Simulation summary

1. TiWO$_5$ in Pm, biaxially strained by -1% in the (001) plane: GGA-PBEsol theoretical band gap E$_g$ 1.37 eV
2. TiGe$_2$O$_6$ in C2: GGA-PBEsol theoretical band gap E$_g$ 4.12 eV